Computed values

formula	space group	case	functional	remark	result
α-gallium nitride	-	Ge_N defect, charge +2, spin 3/2, about C3v symmetry, nucleus: Ga with 4 N at 1.95 to 1.96 Å, 3.31 Å from the atom with the most spin	HSE06 hybrid DFT	-	⁶⁹Ga nuclear quadrupole coupling eQV_zz/h -4.08 MHz; η 0.00; atomic spin population (Voronoi partitioning) 0.001 electrons; s-orbital spin population in the atom's PAW sphere -0.001 electrons; p-projected spin magnetization within the atom's PAW sphere -0.002 electrons; integrated d spin density inside the atomic PAW sphere 0.001 electrons
InGaZnO4	P2/m	Ag on Ga's site, Ga and Zn ordered in rows, charge +1, spin 1/2, about Cs symmetry, nucleus: Ga with 5 O at 1.89 to 2.14 Å, 2.14 Å from the atom with the most spin	DD-PBE0 on HSE06 geometries	-	⁶⁹Ga nuclear quadrupole coupling eQV_zz/h 15.2 MHz; atomic spin population (Voronoi partitioning) -0.006 electrons
β-Ga2O3	C2/m	vacancy of Ga, charge -2, spin 1/2, on the Ga site with 4 O at a mean 1.84 Å, about Cs symmetry, nucleus: Ga with 4 O at 1.82 to 1.87 Å, 3.26 Å from the atom with the most spin, mean of 2 alike	r2SCAN on HSE06 geometries	the state is in doubt	⁶⁹Ga nuclear quadrupole coupling eQV_zz/h 14.8 MHz; atomic spin population (Voronoi partitioning) -0.001 electrons